alpha-AlCl₄Cu was studied in DFT-r2SCAN, where its electron effective mass equals 0.41 mₑ.
Within AM05, NbO₆SbSr₂ (I4/m, #87) is found to have an electron effective mass of 0.47 mₑ.
Within DFT-PBEsol, titanium tungsten oxide (TiWO₅) (Pmc2₁, #26) is found to have an electron effective mass of 0.94 mₑ.
Within DFT-r2SCAN, ZnGeTi2O6 (R3) is found to have an electron effective mass of 2.04 mₑ.
Within RPBE, MgZn6O7 (Cm) (+1.5% biaxial strain in the (001) plane) is found to have an electron effective mass of 0.19 mₑ.
Within DFT (LDA), AgBr (F-43m) is found to have an electron effective mass of 0.18 mₑ. In experiments on AgBr (Fm-3m), the electron mass is 0.29 m_e.
Within LAK, GeLi₂O₆Te (R3, #146) (ε_biax = +2% in the (0001) plane) is found to have an electron effective mass of 0.54 mₑ.
orthorhombic Se₂Si (Ibam, #72) was studied in r2SCAN+rVV10, where its electron effective mass equals 0.65 mₑ.
Within DFT-PBE, scandium indium aluminum oxide (ScInAl₂O₆) (R3, #146) is found to have an electron effective mass of 0.39 mₑ.
Within GFN1-xTB (tight binding), TiS3 (P21/m) (+0.75% biaxial strain in the (001) plane) is found to have an electron effective mass of 0.86 mₑ.
ZrGe3O8 (C222) was studied in WC, where its electron effective mass equals 0.38 mₑ.
A sheet of Sb2SSeI2 (+1.5% biaxial strain in its plane) was studied in PBE+D3, where its electron effective mass equals 0.44 mₑ.